Computed values

Crystal  Symmetry  System  Functional  Remark  Result  lab value
TiCo₆Si₅Ge  #187  -  DFT-PBEsol  -  ρ 6.786 g/cm³; average nearest-neighbor distance ⟨dNN⟩ 2.344 angstrom; cell parameter a 4.828 angstrom; lattice parameter c 7.448 angstrom; average distance between Ge and its 6 nearest neighbours 2.355 angstrom; average distance between Si and its 6 nearest neighbours 2.388 angstrom  -
YAl3N4  C2/m  (100) surface, 9.9 Å film  DFT-PBE  -  surface energy σ 1.8 J/m^2  -
BaZrO₃ (barium zirconate)  #74  -  DFT-PBE  doubtful: it includes the strain energy of another functional's geometry  formation energy from the elements -3.3 eV per atom  BaZrO3 (cubic, Pm-3m): formation enthalpy -3.6669 eV/atom (298 K)
HfSeTe  -  two-dimensional crystal  hybrid DFT (HSE06)  doubtful  VBM depth below vacuum 5.0 eV  -
HfO₂ (hafnia)  #29  (100) face, d_slab = 5.3 Å  DFT (LDA)  -  VBM depth below vacuum 7.6 eV  -
SrSO₃ (strontium sulfite)  #11  selenium incorporated on the sulfur sublattice, 1 of 6 replaced  PBE0  -  computed maximum gap around the Fermi energy 6.325 eV; computed HOMO-LUMO gap 6.325 eV  -
wurtzite aluminum arsenide  -  (101̄0) face, d_slab = 10.5 Å  DFT (r2SCAN)  -  surface energy σ 0.8 J/m^2  -
Te (tellurium)  #152  (0001) face, d_slab = 10.0 Å  DFT (LDA)  -  surface energy σ 0.5 J/m^2  -
cubic strontium fluoride  #225  (111) face, d_slab = 16.6 Å  PBEsol+D3(BJ)  -  electron affinity 0.6 eV  -
B₃P₂N  #63  -  DFT (LDA)  -  average volume per atom 13 A^3/atom  -
TaMoS₄  #164  chromium incorporated on the tantalum sublattice, 1 of 6 replaced  DFT (LDA)  -  electronic density of states near the Fermi level (within about 0.4 eV) 0.317 states/eV per atom; net magnetic moment of the simulation cell (spin only) 0.057 Bohr magnetons; largest local spin magnetic moment μ_spin 0.046 Bohr magnetons  -
LiBiI4  Imma  (110) surface, 12.5 Å film  hybrid DFT (HSE06)  doubtful: differences from other cells or methods may come from unequal k-meshes, smearings or other settings  computed smallest direct gap 2.787 eV  -